{"compound": "tetragonal CsGeIBr₂", "space_group": "P4/mmm", "method": "r2SCAN+rVV10", "electron density of states mass [m_e]": 0.32, "effective density of conduction states at 300 K [per cm³]": 4.6e+18, "distance to the next conduction band [eV]": 0.15, "hole mass [m_e]": 0.055, "hole density of states mass [m_e]": 0.052, "effective density of valence states at 300 K [per cm³]": 3e+17}
{"compound": "orthorhombic Y₃BaF₁₁", "space_group": "Pmma", "method": "r2SCAN meta-GGA", "electron density of states mass [m_e]": 0.67, "effective density of conduction states at 300 K [per cm³]": 1.4e+19, "distance to the next conduction band [eV]": 0.31, "hole mass [m_e]": 8.2, "hole density of states mass [m_e]": 17, "effective density of valence states at 300 K [per cm³]": 1.8e+21}
{"compound": "TlAg2RhCl8", "space_group": "P2/m", "method": "r2SCAN+rVV10", "electron density of states mass [m_e]": 0.90, "effective density of conduction states at 300 K [per cm³]": 2.1e+19, "distance to the next conduction band [eV]": 0.69, "hole mass [m_e]": 1.4, "hole density of states mass [m_e]": 2.4, "effective density of valence states at 300 K [per cm³]": 9e+19}
{"compound": "orthorhombic GaLiRb₂As₂", "space_group": "Ibam", "method": "r2SCAN+rVV10", "electron density of states mass [m_e]": 2.7, "effective density of conduction states at 300 K [per cm³]": 1.1e+20, "distance to the next conduction band [eV]": 0.00, "hole mass [m_e]": 0.88, "hole density of states mass [m_e]": 1.4, "effective density of valence states at 300 K [per cm³]": 4e+19}
{"compound": "monoclinic Fe₂Rb₈O₇", "space_group": "P2₁/c", "method": "r2SCAN+U", "electron density of states mass [m_e]": 0.50, "effective density of conduction states at 300 K [per cm³]": 8.8e+18, "distance to the next conduction band of its spin [eV]": 0.29, "hole density of states mass [m_e]": 18, "effective density of valence states at 300 K [per cm³]": 1.9e+21, "distance to the next valence band of its spin [eV]": 0.00}
{"compound": "monoclinic OsO₂F₃", "space_group": "Pc", "method": "r2SCAN+rVV10", "electron density of states mass [m_e]": 17, "effective density of conduction states at 300 K [per cm³]": 1.7e+21, "distance to the next conduction band [eV]": 0.00, "hole density of states mass [m_e]": 26, "effective density of valence states at 300 K [per cm³]": 3.4e+21, "distance to the next valence band [eV]": 0.00}
{"compound": "trigonal Tl₃ScP₂O₈", "space_group": "P3̄m1", "method": "r2SCAN meta-GGA", "electron density of states mass [m_e]": 1.4, "effective density of conduction states at 300 K [per cm³]": 4e+19, "distance to the next conduction band [eV]": 0.68, "hole mass [m_e]": 5.3, "hole density of states mass [m_e]": 17, "effective density of valence states at 300 K [per cm³]": 1.8e+21}
{"compound": "K3PO4·7H2O", "space_group": "P21", "method": "r2SCAN meta-GGA", "electron density of states mass [m_e]": 0.52, "effective density of conduction states at 300 K [per cm³]": 9.5e+18, "distance to the next conduction band [eV]": 1.69, "hole mass [m_e]": 32, "hole density of states mass [m_e]": 16, "effective density of valence states at 300 K [per cm³]": 1.7e+21}
{"compound": "orthorhombic Fe₂FrS₃", "space_group": "Cmcm", "method": "r2SCAN+rVV10", "electron density of states mass [m_e]": 14, "effective density of conduction states at 300 K [per cm³]": 1.2e+21, "distance to the next conduction band of its spin [eV]": 0.00, "hole mass [m_e]": 7.9, "hole density of states mass [m_e]": 7.0, "effective density of valence states at 300 K [per cm³]": 4.6e+20}
{"compound": "trigonal GeAt₂", "space_group": "P3̄m1", "method": "r2SCAN+rVV10", "electron density of states mass [m_e]": 0.22, "effective density of conduction states at 300 K [per cm³]": 2.6e+18, "distance to the next conduction band [eV]": 0.84, "hole mass [m_e]": 0.80, "hole density of states mass [m_e]": 3.9, "effective density of valence states at 300 K [per cm³]": 2e+20}
{"compound": "tetragonal NiCuRb₂Cl₆", "space_group": "I4/mmm", "method": "r2SCAN+U", "electron density of states mass [m_e]": 9.5, "effective density of conduction states at 300 K [per cm³]": 7.4e+20, "distance to the next conduction band of its spin [eV]": 1.24, "hole mass [m_e]": 0.96, "hole density of states mass [m_e]": 2.9, "effective density of valence states at 300 K [per cm³]": 1.2e+20}
{"compound": "columbite-type magnesium niobate", "method": "r2SCAN meta-GGA", "electron density of states mass [m_e]": 7.4, "effective density of conduction states at 300 K [per cm³]": 5e+20, "distance to the next conduction band [eV]": 0.00, "hole mass [m_e]": 4.3, "hole density of states mass [m_e]": 4.8, "effective density of valence states at 300 K [per cm³]": 2.6e+20}
{"compound": "rhombohedral PtCaH₆", "space_group": "R3̄m", "method": "r2SCAN meta-GGA", "electron density of states mass [m_e]": 1.5, "effective density of conduction states at 300 K [per cm³]": 4.6e+19, "distance to the next conduction band [eV]": 2.75, "hole mass [m_e]": 0.48, "hole density of states mass [m_e]": 0.87, "effective density of valence states at 300 K [per cm³]": 2e+19}
{"compound": "cubic TiCd₆O₈", "space_group": "Fm3̄m", "method": "r2SCAN meta-GGA", "electron density of states mass [m_e]": 0.23, "effective density of conduction states at 300 K [per cm³]": 2.8e+18, "distance to the next conduction band [eV]": 2.18, "hole mass [m_e]": 1.0, "hole density of states mass [m_e]": 3.1, "effective density of valence states at 300 K [per cm³]": 1.3e+20}
{"compound": "rhombohedral RbTlS₂O₈", "space_group": "R32", "method": "r2SCAN meta-GGA", "electron density of states mass [m_e]": 1.6, "effective density of conduction states at 300 K [per cm³]": 5.2e+19, "distance to the next conduction band [eV]": 4.42, "hole mass [m_e]": 3.8, "hole density of states mass [m_e]": 5.4, "effective density of valence states at 300 K [per cm³]": 3.2e+20}
{"compound": "half-Heusler NiTmSb", "method": "r2SCAN meta-GGA", "electron density of states mass [m_e]": 2.7, "effective density of conduction states at 300 K [per cm³]": 1.1e+20, "distance to the next conduction band [eV]": 1.97, "hole mass [m_e]": 0.31, "hole density of states mass [m_e]": 0.95, "effective density of valence states at 300 K [per cm³]": 2.3e+19}
{"compound": "orthorhombic H₃OFeAs₂F₁₃", "space_group": "Pnma", "method": "r2SCAN+U+rVV10", "electron density of states mass [m_e]": 0.82, "effective density of conduction states at 300 K [per cm³]": 1.9e+19, "distance to the next conduction band of its spin [eV]": 0.41, "hole density of states mass [m_e]": 30, "effective density of valence states at 300 K [per cm³]": 4.2e+21, "distance to the next valence band of its spin [eV]": 0.00}
{"compound": "rhombohedral Cs₂PbC₂O₆", "space_group": "R3̄m", "method": "r2SCAN meta-GGA", "electron density of states mass [m_e]": 1.6, "effective density of conduction states at 300 K [per cm³]": 5.3e+19, "distance to the next conduction band [eV]": 0.98, "hole mass [m_e]": 3.6, "hole density of states mass [m_e]": 4.5, "effective density of valence states at 300 K [per cm³]": 2.4e+20}
{"compound": "tetragonal Sn₂GeSi", "space_group": "I4̄2d", "method": "r2SCAN meta-GGA", "electron density of states mass [m_e]": 0.027, "effective density of conduction states at 300 K [per cm³]": 1.1e+17, "distance to the next conduction band [eV]": 0.42, "hole mass [m_e]": 0.24, "hole density of states mass [m_e]": 0.72, "effective density of valence states at 300 K [per cm³]": 1.5e+19}
{"compound": "monoclinic CuAs₂", "space_group": "P2₁/c", "method": "r2SCAN meta-GGA", "electron density of states mass [m_e]": 0.60, "effective density of conduction states at 300 K [per cm³]": 1.2e+19, "distance to the next conduction band [eV]": 0.00, "hole mass [m_e]": 0.40, "hole density of states mass [m_e]": 1.7, "effective density of valence states at 300 K [per cm³]": 5.5e+19}
{"compound": "trigonal ZrNiTeO₆", "space_group": "P3̄1c", "method": "r2SCAN+U", "electron density of states mass [m_e]": 0.61, "effective density of conduction states at 300 K [per cm³]": 1.2e+19, "distance to the next conduction band of its spin [eV]": 0.20, "hole mass [m_e]": 3.3, "hole density of states mass [m_e]": 9.6, "effective density of valence states at 300 K [per cm³]": 7.4e+20}
{"compound": "trigonal potassium fluorotitanate (K₂TiF₆)", "space_group": "P3̄m1", "method": "r2SCAN meta-GGA", "electron density of states mass [m_e]": 28, "effective density of conduction states at 300 K [per cm³]": 3.7e+21, "distance to the next conduction band [eV]": 0.00, "hole mass [m_e]": 11, "hole density of states mass [m_e]": 28, "effective density of valence states at 300 K [per cm³]": 3.6e+21}
{"compound": "monoclinic TmLaS₃", "space_group": "P2₁/m", "method": "r2SCAN meta-GGA", "electron density of states mass [m_e]": 0.49, "effective density of conduction states at 300 K [per cm³]": 8.5e+18, "distance to the next conduction band [eV]": 0.17, "hole mass [m_e]": 0.79, "hole density of states mass [m_e]": 0.78, "effective density of valence states at 300 K [per cm³]": 1.7e+19}
{"compound": "monoclinic Ga₂YBa₃O₈", "space_group": "C2/m", "method": "r2SCAN meta-GGA", "electron density of states mass [m_e]": 3.3, "effective density of conduction states at 300 K [per cm³]": 1.5e+20, "distance to the next conduction band of its spin [eV]": 3.60, "distance to the conduction bottom of the other spin [eV]": 2.91, "hole mass [m_e]": 3.3, "hole density of states mass [m_e]": 4.9}
{"compound": "orthorhombic CuHo₂SrO₅", "space_group": "Pnma", "method": "r2SCAN meta-GGA", "electron density of states mass [m_e]": 12, "effective density of conduction states at 300 K [per cm³]": 1.1e+21, "distance to the next conduction band of its spin [eV]": 0.00, "hole mass [m_e]": 14, "hole density of states mass [m_e]": 14, "effective density of valence states at 300 K [per cm³]": 1.3e+21}
{"compound": "monoclinic BiRb₂HBr₆", "space_group": "Cm", "method": "r2SCAN+rVV10", "electron density of states mass [m_e]": 2.4, "effective density of conduction states at 300 K [per cm³]": 9.1e+19, "distance to the next conduction band [eV]": 0.37, "hole mass [m_e]": 1.7, "hole density of states mass [m_e]": 2.7, "effective density of valence states at 300 K [per cm³]": 1.1e+20}
{"compound": "tetragonal cobalt manganite (CoMn₂O₄)", "space_group": "I4₁/amd", "method": "r2SCAN+U", "electron density of states mass [m_e]": 1.9, "effective density of conduction states at 300 K [per cm³]": 6.5e+19, "distance to the next conduction band of its spin [eV]": 0.06, "hole mass [m_e]": 3.6, "hole density of states mass [m_e]": 7.8, "effective density of valence states at 300 K [per cm³]": 5.5e+20}
{"compound": "Th2N2Se", "space_group": "P-3m1", "method": "r2SCAN meta-GGA", "electron density of states mass [m_e]": 0.60, "effective density of conduction states at 300 K [per cm³]": 1.2e+19, "distance to the next conduction band [eV]": 1.65, "hole mass [m_e]": 1.0, "hole density of states mass [m_e]": 2.8, "effective density of valence states at 300 K [per cm³]": 1.2e+20}
{"compound": "B1 lead telluride", "method": "HSE06 + SOC", "electron density of states mass [m_e]": 0.15, "effective density of conduction states at 300 K [per cm³]": 1.4e+18}
{"compound": "GeO2", "space_group": "Cc", "method": "r2SCAN meta-GGA", "electron density of states mass [m_e]": 0.48, "effective density of conduction states at 300 K [per cm³]": 8.4e+18, "distance to the next conduction band [eV]": 1.72, "hole mass [m_e]": 5.5, "hole density of states mass [m_e]": 18, "effective density of valence states at 300 K [per cm³]": 2e+21}
{"compound": "monoclinic barium chromate(V) (Ba₃Cr₂O₈)", "space_group": "C2", "method": "r2SCAN+U", "electron density of states mass [m_e]": 11, "effective density of conduction states at 300 K [per cm³]": 9.5e+20, "distance to the next conduction band of its spin [eV]": 0.00, "distance to the conduction bottom of the other spin [eV]": 0.81, "hole mass [m_e]": 7.3, "hole density of states mass [m_e]": 5.4}
{"compound": "tetragonal ZrLa₂N₂Se₂", "space_group": "I4/mmm", "method": "r2SCAN meta-GGA", "electron density of states mass [m_e]": 1.0, "effective density of conduction states at 300 K [per cm³]": 2.5e+19, "distance to the next conduction band [eV]": 0.25, "hole mass [m_e]": 0.46, "hole density of states mass [m_e]": 0.86, "effective density of valence states at 300 K [per cm³]": 2e+19}